Relaxed structures from a DFT study of As on Al's site at the Al core of the 30° Shockley partial in AlAs (F-43m)

They can include metastable forms and reference structures, such as a clean host or a free molecule. Learned potentials proposed many of the starting structures, and made any amorphous part.

The defect in the dipole's cell (Al287As289, charge +2), relaxed in r2SCAN:
576
Lattice="21.4726 -19.6914 0.9582 20.3661 19.6914 -0.876 0 0 16.0645" pbc="T T T"
As 12.514 9.417 -0.38
Al 14.851 10.224 -0.258
Al 28.767 10.236 -0.316
As 17.215 6.142 -0.209
As 24.181 6.134 -0.18
Al 19.539 6.952 -0.177
Al 26.487 6.955 -0.238
As 19.513 9.409 -0.19
As 26.464 9.406 -0.237
Al 21.833 10.224 -0.185
As 14.88 12.693 -0.234
Al 17.216 13.502 -0.157
Al 24.15 13.499 -0.178
As 21.836 12.682 -0.148
As 17.281 15.966 -0.069
As 24.172 15.957 -0.101
Al 15.238 0.416 0.036
Al 22.067 0.401 0.024
Al 19.617 16.804 -0.044
As 12.994 -0.462 0.124
Al 26.91 -2.868 0.213
Al 13.017 -2.924 0.28
As 29.34 -6.952 0.38
As 31.669 -3.602 0.361
Al 10.745 -6.308 0.464
Al 31.668 -6.106 0.472
As 10.78 -3.898 0.47
As 8.403 -7.016 0.592
Al 6.104 -2.902 0.71
Al 34.007 -2.885 0.825
As 6.149 -0.429 0.85
Al 3.912 0.444 0.957
As 41.276 -0.422 1.063
Al 38.987 0.423 1.126
As 4.237 2.887 1.206
As 34.233 -0.373 1.293
Al 6.599 3.686 1.272
As 6.655 6.147 1.373
Al 34.603 3.747 1.478
As 34.574 6.188 1.514
Al 9.001 6.931 1.553
Al 11.348 10.254 1.606
As 11.44 2.818 1.663
As 32.228 3.044 1.665
As 13.706 6.138 1.705
Al 29.943 7.013 1.651
As 29.94 9.453 1.673
As 9.597 -0.615 1.755
Al 13.763 3.678 1.781
Al 27.69 3.706 1.818
As 20.704 6.134 1.839
As 27.654 6.155 1.767
Al 16.037 6.953 1.786
Al 23.017 6.952 1.829
As 16.022 9.415 1.763
As 22.991 9.407 1.82
Al 18.351 10.226 1.817
Al 25.303 10.222 1.78
As 25.299 12.676 1.813
As 30.105 -0.392 1.938
As 18.455 2.861 1.888
As 25.406 2.862 1.888
Al 20.769 3.679 1.898
As 18.367 12.688 1.854
Al 20.691 13.507 1.871
Al 23.063 16.803 1.935
As 23.258 -0.422 2.034
Al 25.553 0.412 1.995
As 20.743 15.968 1.958
As 16.306 -0.415 2.099
Al 11.787 0.404 2.052
Al 18.607 0.409 2.051
As 18.766 -16.81 2.206
Al 21.089 -15.979 2.168
As 21.149 -13.52 2.246
Al 21.142 -6.149 2.249
As 21.083 -3.692 2.179
Al 16.439 -2.871 2.208
Al 23.397 -2.876 2.181
Al 16.534 -12.692 2.308
Al 23.475 -12.701 2.255
As 16.529 -10.24 2.332
As 23.499 -10.239 2.282
Al 18.848 -9.422 2.285
Al 25.828 -9.424 2.325
As 18.824 -6.965 2.267
As 25.825 -6.956 2.296
Al 14.183 -6.164 2.35
As 14.141 -3.707 2.307
As 28.118 -3.655 2.272
Al 30.462 -2.868 2.336
Al 28.155 -6.139 2.365
Al 9.565 -3.016 2.396
As 32.246 0.696 2.363
As 30.497 -10.278 2.467
Al 11.895 -9.448 2.463
As 11.882 -7.003 2.496
As 32.844 -6.95 2.51
Al 7.241 -6.207 2.612
Al 35.189 -6.172 2.72
As 7.255 -3.757 2.668
Al 7.501 0.414 2.736
As 35.246 -3.694 2.807
Al 37.611 -2.9 2.905
As 2.841 -0.423 2.974
Al 0.553 0.422 3.032
As 37.835 -0.441 3.113
Al 35.581 0.417 3.266
As 7.819 2.824 3.265
As 35.692 2.878 3.459
Al 33.441 7.009 3.546
Al 10.189 3.59 3.605
As 10.182 6.074 3.589
As 12.514 9.415 3.638
Al 31.077 3.863 3.711
As 31.105 6.275 3.657
Al 12.511 6.936 3.692
Al 28.776 10.247 3.698
As 14.942 2.856 3.829
As 28.849 2.886 3.826
As 17.21 6.134 3.809
As 24.186 6.139 3.836
Al 19.535 6.949 3.842
Al 26.489 6.969 3.782
As 19.514 9.409 3.827
As 26.469 9.42 3.779
Al 14.848 10.23 3.759
Al 21.835 10.227 3.833
As 14.871 12.701 3.786
Al 24.164 13.51 3.838
As 21.941 2.859 3.916
Al 17.273 3.675 3.879
Al 24.24 3.686 3.891
As 21.847 12.688 3.868
Al 17.208 13.504 3.864
As 24.219 15.974 3.914
As 26.681 -0.427 4.037
Al 22.091 0.406 4.031
Al 28.944 0.431 3.996
As 17.262 15.967 3.961
Al 19.597 16.8 3.978
As 19.796 -0.419 4.051
Al 15.083 0.409 4.074
As 22.225 -16.809 4.172
Al 17.64 -15.975 4.234
Al 24.558 -15.981 4.18
As 17.61 -3.696 4.212
As 24.579 -3.695 4.212
Al 19.915 -2.874 4.178
As 12.747 -0.429 4.189
As 17.676 -13.518 4.303
As 24.629 -13.521 4.266
Al 19.996 -12.697 4.263
Al 26.963 -12.709 4.329
As 20.006 -10.239 4.291
As 26.997 -10.241 4.346
Al 22.329 -9.423 4.286
As 15.357 -6.973 4.341
As 22.311 -6.964 4.266
Al 17.666 -6.151 4.277
Al 24.635 -6.154 4.291
Al 12.958 -2.883 4.3
Al 26.897 -2.876 4.254
As 13.072 -10.249 4.44
Al 15.38 -9.424 4.352
As 29.347 -6.948 4.398
As 31.721 -3.608 4.397
Al 29.332 -9.431 4.45
Al 10.69 -6.147 4.488
Al 31.68 -6.111 4.49
As 10.646 -3.658 4.501
As 8.396 -6.994 4.607
Al 6.176 -2.9 4.722
Al 34.093 -2.886 4.829
As 6.435 -0.434 4.816
Al 4.095 0.413 4.944
As 41.215 -0.426 5.094
Al 32.294 0.671 5.079
As 34.408 -0.451 5.237
Al 38.931 0.419 5.173
As 4.267 2.87 5.214
Al 6.616 3.675 5.271
As 6.664 6.14 5.376
Al 34.594 3.782 5.484
As 34.597 6.217 5.535
As 32.287 3.018 5.631
Al 9.005 6.931 5.562
Al 11.348 10.256 5.623
As 11.395 2.788 5.704
As 13.694 6.12 5.726
Al 29.939 7.025 5.694
As 29.938 9.462 5.694
Al 13.739 3.653 5.808
Al 27.68 3.71 5.833
As 27.651 6.16 5.783
Al 16.029 6.944 5.803
Al 23.019 6.95 5.846
As 16.018 9.408 5.777
As 22.99 9.405 5.837
Al 18.348 10.222 5.833
Al 25.302 10.218 5.799
As 25.294 12.67 5.836
As 30.26 -0.379 5.938
As 18.46 2.862 5.902
As 25.397 2.863 5.904
Al 20.774 3.679 5.916
As 20.706 6.134 5.855
As 18.368 12.684 5.867
Al 20.692 13.507 5.884
Al 23.067 16.808 5.937
Al 18.622 0.409 6.035
Al 25.52 0.41 6.038
As 20.747 15.968 5.965
As 16.326 -0.422 6.052
As 23.232 -0.425 6.061
As 18.754 -16.813 6.231
Al 21.077 -15.98 6.19
As 21.079 -3.692 6.201
Al 16.44 -2.876 6.208
Al 23.392 -2.878 6.203
As 21.143 -13.521 6.264
Al 16.545 -12.675 6.328
Al 23.468 -12.697 6.272
As 23.495 -10.237 6.298
Al 18.852 -9.415 6.305
Al 25.824 -9.426 6.344
As 18.825 -6.96 6.289
As 25.823 -6.96 6.312
Al 14.188 -6.169 6.35
Al 21.141 -6.149 6.269
As 14.143 -3.714 6.284
As 28.125 -3.669 6.287
Al 30.454 -2.832 6.33
Al 11.657 0.389 6.272
As 16.536 -10.226 6.354
Al 11.896 -9.45 6.449
As 11.885 -7.007 6.442
Al 28.152 -6.142 6.384
As 30.498 -10.28 6.48
As 32.841 -6.952 6.533
Al 7.236 -6.218 6.641
Al 9.537 -3.012 6.634
As 7.232 -3.773 6.723
Al 35.183 -6.167 6.751
As 35.234 -3.699 6.858
Al 37.588 -2.884 6.937
As 2.869 -0.416 6.92
Al 0.574 0.421 7.004
Al 7.366 0.438 6.961
As 37.752 -0.419 7.165
As 9.539 -0.606 7.257
Al 35.465 0.451 7.312
As 7.779 2.858 7.303
As 35.665 2.902 7.475
Al 10.165 3.607 7.635
As 10.173 6.087 7.608
Al 33.429 7.018 7.562
Al 31.103 3.766 7.676
As 31.117 6.209 7.662
Al 12.507 6.939 7.708
As 12.513 9.416 7.655
Al 28.767 10.237 7.72
As 14.965 2.859 7.842
As 28.844 2.89 7.824
As 17.215 6.143 7.825
Al 26.488 6.956 7.805
As 19.513 9.41 7.845
As 26.464 9.407 7.797
Al 14.85 10.226 7.776
As 14.878 12.693 7.802
Al 29.012 0.449 7.924
As 21.94 2.855 7.936
Al 17.283 3.688 7.891
Al 24.243 3.681 7.915
As 24.182 6.134 7.855
Al 19.539 6.953 7.858
Al 21.833 10.224 7.85
As 21.835 12.683 7.887
Al 17.212 13.507 7.877
Al 24.149 13.499 7.856
As 24.17 15.957 7.934
As 26.727 -0.415 8.025
As 17.276 15.969 7.969
Al 19.611 16.805 7.99
As 19.76 -0.416 8.076
Al 15.24 0.416 8.069
Al 22.065 0.401 8.058
As 22.231 -16.811 8.181
Al 24.565 -15.985 8.185
As 17.592 -3.689 8.23
As 24.584 -3.692 8.225
Al 19.901 -2.871 8.195
As 12.995 -0.461 8.157
Al 17.618 -15.977 8.256
As 17.675 -13.519 8.321
As 24.631 -13.525 8.273
Al 19.994 -12.698 8.282
Al 26.968 -12.721 8.339
As 20.008 -10.24 8.308
Al 22.329 -9.424 8.304
As 22.314 -6.965 8.282
Al 24.636 -6.152 8.306
Al 17.655 -6.146 8.295
Al 13.018 -2.923 8.312
Al 26.903 -2.866 8.259
As 26.997 -10.252 8.36
Al 15.369 -9.417 8.37
As 15.341 -6.964 8.361
As 29.342 -6.956 8.415
As 31.696 -3.605 8.405
As 13.051 -10.225 8.458
Al 29.33 -9.437 8.466
Al 10.746 -6.307 8.497
Al 31.669 -6.098 8.506
As 10.781 -3.897 8.502
As 8.404 -7.015 8.625
Al 6.104 -2.903 8.745
Al 34.05 -2.827 8.858
As 6.147 -0.43 8.884
Al 3.908 0.443 8.992
As 41.268 -0.421 9.094
As 34.21 -0.379 9.25
Al 38.972 0.414 9.16
As 4.236 2.885 9.241
Al 6.597 3.685 9.305
As 6.654 6.146 9.405
Al 34.546 3.765 9.51
As 34.59 6.207 9.545
Al 9 6.931 9.585
Al 11.346 10.258 9.639
As 11.44 2.818 9.695
As 32.241 3.019 9.656
As 13.706 6.139 9.739
Al 29.952 7.009 9.689
As 29.942 9.451 9.706
As 9.597 -0.616 9.788
Al 13.762 3.679 9.814
As 27.662 6.146 9.799
Al 16.037 6.955 9.82
As 16.021 9.417 9.797
Al 25.305 10.221 9.815
As 25.3 12.675 9.847
As 30.084 -0.434 9.936
As 18.456 2.861 9.922
As 25.416 2.859 9.921
Al 20.771 3.678 9.934
Al 27.711 3.691 9.86
As 20.706 6.133 9.873
Al 23.02 6.95 9.864
As 22.993 9.406 9.854
Al 18.349 10.229 9.851
As 18.364 12.691 9.888
Al 20.688 13.509 9.905
Al 25.556 0.405 10.033
As 20.738 15.971 9.992
Al 23.059 16.804 9.969
As 16.309 -0.414 10.133
As 23.257 -0.423 10.067
Al 11.787 0.403 10.085
Al 18.612 0.41 10.086
As 18.758 -16.816 10.24
Al 21.078 -15.984 10.202
As 21.081 -3.691 10.211
Al 16.441 -2.87 10.241
Al 23.394 -2.877 10.213
As 21.145 -13.526 10.279
Al 16.534 -12.68 10.341
Al 23.47 -12.707 10.287
As 23.492 -10.247 10.314
Al 18.85 -9.417 10.318
As 18.825 -6.962 10.3
As 25.812 -6.973 10.327
Al 21.141 -6.148 10.281
As 14.142 -3.705 10.34
As 28.096 -3.694 10.302
Al 30.413 -2.84 10.333
Al 32.212 0.667 10.309
As 16.535 -10.23 10.364
Al 25.82 -9.435 10.357
Al 14.184 -6.163 10.383
Al 28.137 -6.156 10.397
Al 9.566 -3.017 10.429
As 30.496 -10.28 10.499
Al 11.895 -9.445 10.497
As 11.883 -7 10.529
As 32.84 -6.949 10.544
Al 7.243 -6.21 10.647
As 7.256 -3.759 10.702
Al 35.183 -6.166 10.757
As 35.241 -3.7 10.846
Al 7.5 0.414 10.769
Al 37.595 -2.888 10.942
As 2.831 -0.422 11.008
As 37.812 -0.431 11.148
Al 0.539 0.42 11.067
Al 35.52 0.381 11.239
As 7.819 2.824 11.298
As 35.666 2.86 11.473
Al 10.188 3.59 11.637
As 10.181 6.075 11.622
Al 33.434 7.009 11.569
Al 31.136 3.83 11.692
As 31.107 6.256 11.693
Al 12.51 6.938 11.725
As 12.512 9.417 11.671
Al 28.783 10.237 11.735
As 28.887 2.86 11.848
As 17.21 6.134 11.841
Al 26.499 6.964 11.811
As 26.473 9.416 11.812
Al 14.846 10.232 11.794
As 14.867 12.703 11.822
As 14.942 2.856 11.861
As 21.947 2.857 11.95
Al 17.273 3.675 11.911
Al 24.249 3.68 11.922
As 24.192 6.136 11.869
Al 19.535 6.949 11.874
As 19.515 9.409 11.859
Al 21.835 10.227 11.865
As 21.847 12.689 11.899
Al 17.203 13.509 11.898
Al 24.164 13.51 11.87
As 24.219 15.974 11.945
Al 28.983 0.385 11.975
As 17.254 15.973 11.995
Al 19.589 16.803 12.013
As 19.803 -0.418 12.087
As 26.69 -0.425 12.073
Al 15.084 0.408 12.107
Al 22.101 0.404 12.069
As 22.219 -16.811 12.205
Al 24.554 -15.983 12.213
As 17.611 -3.694 12.245
As 24.573 -3.7 12.243
Al 19.917 -2.873 12.211
As 12.748 -0.429 12.222
Al 17.605 -15.987 12.261
As 17.672 -13.526 12.332
As 24.627 -13.524 12.299
Al 19.99 -12.702 12.294
As 20.004 -10.242 12.323
Al 22.325 -9.427 12.319
As 22.307 -6.968 12.298
Al 24.63 -6.158 12.321
Al 17.667 -6.149 12.31
Al 12.959 -2.883 12.333
Al 26.889 -2.874 12.272
Al 26.961 -12.711 12.362
As 26.996 -10.245 12.378
Al 15.38 -9.422 12.384
As 15.358 -6.972 12.374
As 29.344 -6.952 12.427
As 31.704 -3.594 12.406
As 13.073 -10.247 12.473
Al 29.33 -9.432 12.482
Al 10.691 -6.149 12.522
Al 31.671 -6.089 12.515
As 10.647 -3.659 12.534
As 8.399 -7.002 12.642
Al 6.176 -2.9 12.754
As 6.433 -0.434 12.848
Al 34.078 -2.862 12.853
Al 32.278 0.663 12.893
Al 4.093 0.413 12.975
As 41.197 -0.423 13.135
Al 38.903 0.415 13.203
As 4.267 2.87 13.246
As 34.406 -0.447 13.277
Al 6.616 3.675 13.303
As 6.663 6.14 13.409
Al 34.568 3.778 13.49
As 34.598 6.215 13.557
Al 9.005 6.932 13.594
As 11.395 2.788 13.736
As 32.289 2.988 13.664
Al 29.954 7.002 13.723
As 29.943 9.445 13.735
Al 11.346 10.261 13.654
Al 13.739 3.653 13.839
Al 27.698 3.698 13.826
As 13.694 6.12 13.758
As 27.659 6.151 13.814
Al 16.029 6.943 13.834
As 16.018 9.407 13.808
Al 25.303 10.217 13.829
As 18.461 2.861 13.934
As 25.41 2.858 13.936
Al 20.775 3.678 13.945
As 20.707 6.133 13.886
Al 23.021 6.949 13.874
As 22.991 9.404 13.868
Al 18.348 10.222 13.863
As 18.368 12.684 13.897
As 25.295 12.669 13.867
Al 20.692 13.507 13.915
As 30.283 -0.368 13.972
As 20.748 15.969 13.995
Al 23.068 16.808 13.968
As 16.327 -0.422 14.084
As 23.25 -0.423 14.104
Al 18.623 0.408 14.067
Al 25.545 0.405 14.068
Al 21.068 -15.982 14.22
As 21.081 -3.691 14.235
Al 16.441 -2.877 14.24
Al 23.395 -2.878 14.233
As 18.743 -16.816 14.257
As 21.139 -13.523 14.296
Al 23.465 -12.699 14.304
As 23.493 -10.239 14.33
Al 18.852 -9.415 14.336
As 18.825 -6.96 14.322
As 25.82 -6.963 14.343
Al 21.142 -6.148 14.301
As 14.143 -3.715 14.317
As 28.118 -3.675 14.308
Al 30.433 -2.802 14.326
Al 11.657 0.389 14.303
Al 16.542 -12.677 14.352
As 16.537 -10.227 14.385
Al 25.822 -9.428 14.375
Al 14.188 -6.17 14.382
Al 28.148 -6.144 14.408
As 30.497 -10.278 14.513
Al 11.896 -9.454 14.481
As 11.885 -7.011 14.476
As 32.836 -6.944 14.559
Al 7.237 -6.22 14.672
Al 9.538 -3.013 14.666
Al 35.178 -6.163 14.786
As 7.233 -3.774 14.754
As 35.221 -3.686 14.889
Al 37.579 -2.883 14.973
As 2.868 -0.416 14.951
Al 0.573 0.422 15.033
Al 7.367 0.439 14.991
As 37.733 -0.419 15.229
As 9.54 -0.607 15.287
Al 35.449 0.478 15.282
As 7.78 2.858 15.335
As 35.664 2.913 15.49
Al 31.097 3.732 15.641
As 10.173 6.087 15.64
Al 33.433 7.008 15.58
Al 10.166 3.608 15.667
As 31.128 6.181 15.719
Al 12.507 6.939 15.74
Al 29.04 0.474 15.889
As 14.965 2.858 15.874
As 28.836 2.901 15.857
Al 17.283 3.687 15.922
Al 24.243 3.681 15.936
As 21.941 2.855 15.967
As 19.761 -0.417 16.109
As 26.764 -0.414 16.082
As 22.231 -16.81 16.209
Al 24.565 -15.983 16.216
Al 19.902 -2.871 16.228
Al 17.626 -15.975 16.283
As 24.631 -13.523 16.305
Al 19.993 -12.697 16.313
As 20.009 -10.239 16.34
Al 22.33 -9.422 16.337
As 22.317 -6.963 16.315
Al 17.654 -6.148 16.328
Al 24.64 -6.15 16.337
As 17.592 -3.69 16.263
As 24.59 -3.689 16.259
As 17.673 -13.519 16.35
Al 26.968 -12.719 16.371
As 26.997 -10.249 16.392
Al 15.368 -9.422 16.4
As 15.34 -6.968 16.394
As 13.051 -10.235 16.492
Al 29.33 -9.435 16.498
